Computed values

Al3AsSb2 (space group P3m1)
functional: HSE
calculated largest eigenvalue gap in the neighborhood of the Fermi level: 0.962 eV
calculated E_gap (HOMO-LUMO): 0.962 eV

ordered W0.5Mo0.5SeTe (space group #156), point defect As_Te (next to 3 Mo), substitution level 1/8
functional: PBE+D3(BJ)
lattice parameter a: 3.376 Å
c: 13.03 Å
avg. dopant–NN distance (3 neighbors): 2.576 Å
relative change in volume per atom: -1.878 %

AlSe (space group C2/m), sheet, 3 layers
functional: HSE06@PBE
calculated direct band gap: 2.978 eV

gallium(III) antimonide (GaSb) (space group #119), (100) surface, 10.9 Å thin film
functional: r²SCAN+D3(BJ)
E_vac − E_F: 4.53 eV
lab value: GaSb (F-43m): work function = 4 eV (single crystal, (100) face, p-type)

ordered Mg0.5Zn0.5GeO3 (space group #146), point defect Zn_Ge⁰ (site 2 of 2), 40-atom cell, μ_i = μ_i(pure element)
functional: DFT-LDA
remark: doubtful: it includes the strain energy of another functional's geometry
formation enthalpy: 4.14 eV

calcium zirconium trioxide (CaZrO3) (space group #156), (11-20) surface, 3.5 Å thin film
functional: GGA-PBEsol
electron affinity: 1.80 eV

InSb3Se2Te4 (space group #6), free-standing 2D crystal, 2 ML
functional: PBE+D3(BJ)
remark: doubtful
valence band maximum below the vacuum level: 4.51 eV

zincblende cadmium monosulfide, (110) surface, 6.3 Å thin film
functional: GGA-PBE
valence band maximum below the vacuum level: 5.89 eV
lab value: CdS (phase not stated): ionisation energy = 6.7 eV (single crystal, (110) face, 1x1 surface)